DFT results

We ran LAK on V_O in an W(110)/a-Al2O3/W(110) stack with 6.2 extra O atoms per nm² (5.7 angstrom from the electrode's outer atomic plane at interface no. 2, inside non-crystalline Al2O3, bonding partners 3 Al, 8.8×10¹³ per square centimetre) (remark: one site in one model; unstable Bader basins) and found that its ΔN_Bader of the electrode due to the defect (positive for electrons gained) is 0.01.
When La at the Si site in amorphous HfO2 and amorphous SiO2 between TiN(001) electrodes with 1.7 additional O per nm² (3.5 Å from the electrode's outer plane at interface 2 (with the amorphous SiO2), in the amorphous SiO2, at a site bonded to 4 O, 8.6×10¹³ per cm²) is calculated with HSE06 (remark: one site in one model; the defect moves or rebonds away from this site; includes another atom's leaving its site), the ΔN_Bader of the electrode due to the defect (positive for electrons gained) is -0.38 and the Bader charge of the La atom is 2.27 e.